First-principles data

At the PBEsol level, PrCo2As2 (I4/mmm) (compare: mixture) (remark: 4f moments left out) shows a maximum atomic moment m_max at the PBEsol level of 0.75 μB.